{"formula": "triclinic GdNaP2S6", "sg": "No. 2", "case": "155Gd Mössbauer spectrum", "xc": "DFT (r2SCAN)", "Gd Mössbauer isomer shift with respect to a source in SmPd3 [mm/s]": 0.60, "Gd Mössbauer quadrupole coupling constant e²qQ [mm/s]": -3.20, "Vzz at the Gd nucleus [×10²¹ V/m²]": -7.27, "EFG asymmetry (Gd)": 0.88}
{"formula": "monoclinic GdNaO12P4", "sg": "No. 14", "case": "155Gd Mössbauer spectrum", "xc": "DFT (r2SCAN)", "Gd Mössbauer isomer shift with respect to a source in SmPd3 [mm/s]": 0.62, "Gd Mössbauer quadrupole coupling constant e²qQ [mm/s]": 4.88, "Vzz at the Gd nucleus [×10²¹ V/m²]": 11.1, "EFG asymmetry (Gd)": 0.64}
{"formula": "tetragonal GdPaRu2", "sg": "No. 123", "case": "155Gd Mössbauer spectrum", "xc": "DFT (r2SCAN)", "Gd Mössbauer isomer shift with respect to a source in SmPd3 [mm/s]": 0.12, "Gd Mössbauer quadrupole coupling constant e²qQ [mm/s]": -0.66, "Vzz at the Gd nucleus [×10²¹ V/m²]": -1.49, "EFG asymmetry (Gd)": 0.00}
{"formula": "rhombohedral Gd2Pd6Si", "sg": "No. 166", "case": "155Gd Mössbauer spectrum", "xc": "DFT (r2SCAN)", "Gd Mössbauer isomer shift with respect to a source in SmPd3 [mm/s]": 0.23, "Gd Mössbauer quadrupole coupling constant e²qQ [mm/s]": 0.83, "Vzz at the Gd nucleus [×10²¹ V/m²]": 1.88, "EFG asymmetry (Gd)": 0.00}
{"formula": "orthorhombic BaGdLiO3", "sg": "No. 63", "case": "155Gd Mössbauer spectrum", "xc": "DFT (r2SCAN)", "Gd Mössbauer isomer shift with respect to a source in SmPd3 [mm/s]": 0.46, "Gd Mössbauer quadrupole coupling constant e²qQ [mm/s]": 5.85, "Vzz at the Gd nucleus [×10²¹ V/m²]": 13.3, "EFG asymmetry (Gd)": 0.36}
{"formula": "monoclinic ClGdO4Se", "sg": "No. 12", "case": "155Gd Mössbauer spectrum", "xc": "DFT (r2SCAN)", "Gd Mössbauer isomer shift with respect to a source in SmPd3 [mm/s]": 0.61, "Gd Mössbauer quadrupole coupling constant e²qQ [mm/s]": -0.73, "Vzz at the Gd nucleus [×10²¹ V/m²]": -1.67, "EFG asymmetry (Gd)": 0.73}
{"formula": "cubic EuGd2O4", "sg": "No. 227", "case": "155Gd Mössbauer spectrum", "xc": "DFT (r2SCAN)", "Gd Mössbauer isomer shift with respect to a source in SmPd3 [mm/s]": 0.49, "Gd Mössbauer quadrupole coupling constant e²qQ [mm/s]": -6.39, "Vzz at the Gd nucleus [×10²¹ V/m²]": -14.5, "EFG asymmetry (Gd)": 0.00}
{"formula": "monoclinic Ba2Gd2O13Si4", "sg": "No. 15", "case": "155Gd Mössbauer spectrum", "xc": "DFT (r2SCAN)", "Gd Mössbauer isomer shift with respect to a source in SmPd3 [mm/s]": 0.53, "Gd Mössbauer quadrupole coupling constant e²qQ [mm/s]": 4.00, "Vzz at the Gd nucleus [×10²¹ V/m²]": 9.08, "EFG asymmetry (Gd)": 0.80}
{"formula": "monoclinic Ba2Co4Gd2O11", "sg": "No. 10", "case": "155Gd Mössbauer spectrum", "xc": "DFT (r2SCAN)", "Gd Mössbauer isomer shift with respect to a source in SmPd3 [mm/s]": 0.63, "Gd Mössbauer quadrupole coupling constant e²qQ [mm/s]": 1.28, "Vzz at the Gd nucleus [×10²¹ V/m²]": 2.92, "EFG asymmetry (Gd)": 0.43}
{"formula": "CaGdCuSeS2", "sg": "Cmcm", "case": "155Gd Mössbauer spectrum", "xc": "DFT (r2SCAN)", "Gd Mössbauer isomer shift with respect to a source in SmPd3 [mm/s]": 0.55, "Gd Mössbauer quadrupole coupling constant e²qQ [mm/s]": 3.05, "Vzz at the Gd nucleus [×10²¹ V/m²]": 6.94, "EFG asymmetry (Gd)": 0.32}
{"formula": "rhombohedral gadolinium chromium borate", "case": "155Gd Mössbauer spectrum", "xc": "DFT (r2SCAN)", "Gd Mössbauer isomer shift with respect to a source in SmPd3 [mm/s]": 0.56, "Gd Mössbauer quadrupole coupling constant e²qQ [mm/s]": -3.78, "Vzz at the Gd nucleus [×10²¹ V/m²]": -8.59, "EFG asymmetry (Gd)": 0.00}
{"formula": "tetragonal Gd2O5Se2Zr2", "sg": "No. 139", "case": "155Gd Mössbauer spectrum", "xc": "DFT (r2SCAN)", "Gd Mössbauer isomer shift with respect to a source in SmPd3 [mm/s]": 0.62, "Gd Mössbauer quadrupole coupling constant e²qQ [mm/s]": 2.57, "Vzz at the Gd nucleus [×10²¹ V/m²]": 5.83, "EFG asymmetry (Gd)": 0.00}